formula  symmetry  case  theory  remark  result
discandium trisulfide (Sc₂S₃)  R-3c  +1.6% (11-20) biaxial strain  MACE-MPA-0 (machine-learned potential)  -  volume 21.6 Å³/atom
In₂GaAlAs₄ (indium gallium aluminum arsenide)  P3m1  -  r2SCAN meta-GGA  -  lowest zone-center optical phonon frequency (negative if imaginary) 39.09 1/cm
cadmium nitride (Cd₃N₂)  C2/m  -  HSEsol  -  calculated bandgap energy 0.00 eV
SnPb₇Si₄ (tin lead silicide)  P1  -  rev-vdW-DF2  doubtful: it includes the strain energy of another functional's geometry  formation enthalpy 0.28 eV per atom
Ca₃Cd₂Cu₂As₄ (calcium cadmium copper arsenide)  P-3m1  -2.25% (11-20) biaxial strain  DFT-LDA  -  energy relative to the unstrained structure 9.020 meV atom⁻¹; half-trace of the in-plane stress tensor (compression negative) -3.174 GPa
LaGaOSeS  P2₁/m  -  r2SCAN meta-GGA  -  highest phonon frequency at q = 0 for the cell used in the calculation 679.7 1/cm; formation energy referenced to the Pbcm phases of LaGaOS₂ and LaGaOSe₂ 7.387 meV atom⁻¹
Te₂Se  R3m  +2.4% equibiaxial strain in (0001), other strain components zero  r2SCAN+rVV10  -  calculated bandgap energy 0.38 eV
β-silyl rubidium  -  -  WC  -  formation enthalpy -0.22 eV per atom
MgY2Ag  P4mm  -  LDA+SOC  -  density of electronic states g(E) within roughly 0.2 eV on either side of the Fermi level 1.264 states/eV per atom
MgHg₃ZnTe₅ (magnesium mercury zinc telluride)  R3m  uniaxially strained by +1.2% along [11-20]  DFT (PBEsol)  -  lowest zone-center optical phonon frequency (negative if imaginary) 16.80 1/cm
Y3Au2In  P4/mmm  -  r2SCAN+SOC  -  volume 24.2 Å³/atom
SnPtS2Te2  P3m1  +1% biaxial strain in the (0001) plane  SCAN  -  density of electronic states g(E) within roughly 0.2 eV on either side of the Fermi level 0.277 states/eV per atom
Zn₂HgPI₃  Pm  with the lattice vectors of Zn₂HgAsI₃  r2SCAN0  -  calculated minimum vertical band gap 3.420 eV
V5Pb  Cmmm  -  DFT (PBEsol)  -  density of electronic states g(E) within roughly 0.2 eV on either side of the Fermi level 0.915 states/eV per atom; Voigt–Reuss–Hill shear modulus 71.99 GPa; polycrystalline Young's modulus (Hill) 189.6 GPa; Voigt-Reuss-Hill Poisson ratio ν_VRH 0.317; polycrystalline longitudinal elastic wave velocity vl 5.527 km s⁻¹; transverse acoustic velocity vT in polycrystalline form 2.860 km s⁻¹
Ba2LuBiO6  Fm-3m  -  r2SCAN0  -  calculated minimum vertical band gap 4.533 eV
Mo₃Ag intermetallic  P2/m  -  AM05  -  density of electronic states g(E) within roughly 0.2 eV on either side of the Fermi level 0.815 states/eV per atom; ⟨vF⟩ 3.753 10⁵ m/s